| formula | symmetry | method | result |
|---|---|---|---|
| HfZrMo | I4mm | DFT (r2SCAN) | plasma frequency 4.41 eV; v_F,rms 3.71 ×10⁵ m/s; figure of merit ρ_0λ 9.97 ×10⁻¹⁶ Ω m²; plasma frequency along the direction where it is lowest 3.45 eV; highest plasma frequency ω_p in any direction 4.82 eV; resistivity × MFP along the best axis 8.20 ×10⁻¹⁶ Ω m² |
| Ta3Si2 | P4/mbm | DFT (r2SCAN) | plasma frequency 4.18 eV; v_F,rms 4.32 ×10⁵ m/s; figure of merit ρ_0λ 13.5 ×10⁻¹⁶ Ω m²; plasma frequency along the direction where it is lowest 2.95 eV; highest plasma frequency ω_p in any direction 4.68 eV; resistivity × MFP along the best axis 11.2 ×10⁻¹⁶ Ω m² |
| Pt6Zn8Al | R-3 | DFT (r2SCAN) | plasma frequency 5.69 eV; v_F,rms 7.56 ×10⁵ m/s; figure of merit ρ_0λ 12.1 ×10⁻¹⁶ Ω m²; plasma frequency along the direction where it is lowest 5.56 eV; highest plasma frequency ω_p in any direction 5.76 eV; resistivity × MFP along the best axis 12.0 ×10⁻¹⁶ Ω m² |
| CaScNi4 | F-43m | DFT (r2SCAN) | plasma frequency 3.75 eV; v_F,rms 2.75 ×10⁵ m/s; figure of merit ρ_0λ 10.3 ×10⁻¹⁶ Ω m² |
| Ca3Y3Sn4 | Amm2 | DFT (r2SCAN) | plasma frequency 1.52 eV; v_F,rms 2.28 ×10⁵ m/s; figure of merit ρ_0λ 51.0 ×10⁻¹⁶ Ω m²; plasma frequency along the direction where it is lowest 1.35 eV; highest plasma frequency ω_p in any direction 1.68 eV; resistivity × MFP along the best axis 42.0 ×10⁻¹⁶ Ω m² |
| Sr3ZnGa | Cmcm | r²SCAN+rVV10 | plasma frequency 2.58 eV; v_F,rms 3.60 ×10⁵ m/s; figure of merit ρ_0λ 31.1 ×10⁻¹⁶ Ω m²; plasma frequency along the direction where it is lowest 2.37 eV; highest plasma frequency ω_p in any direction 2.95 eV; resistivity × MFP along the best axis 27.9 ×10⁻¹⁶ Ω m² |
| La3Au4Zn4 | Immm | DFT (r2SCAN) | plasma frequency 3.48 eV; v_F,rms 3.89 ×10⁵ m/s; figure of merit ρ_0λ 16.6 ×10⁻¹⁶ Ω m²; plasma frequency along the direction where it is lowest 2.98 eV; highest plasma frequency ω_p in any direction 4.01 eV; resistivity × MFP along the best axis 13.1 ×10⁻¹⁶ Ω m² |
| Cu2InTe3 | Cc | r²SCAN+rVV10 | plasma frequency 2.95 eV; v_F,rms 4.79 ×10⁵ m/s; figure of merit ρ_0λ 29.0 ×10⁻¹⁶ Ω m²; plasma frequency along the direction where it is lowest 2.69 eV; highest plasma frequency ω_p in any direction 3.29 eV; resistivity × MFP along the best axis 23.1 ×10⁻¹⁶ Ω m² |